Zr2WAl3 in R-3m was studied in r2SCAN, where its electrons per atom (filled shells, Zr 4d) equals 3.0, its band centre from the Fermi level (filled shells, Zr 4d) equals -1.71 eV, its electrons per atom (filled shells, W 5d) equals 5.2, its band centre from the Fermi level (filled shells, W 5d) equals -1.99 eV, its electrons per atom (filled shells, Al 3p) equals 2.3 and its band centre from the Fermi level (filled shells, Al 3p) equals -3.26 eV.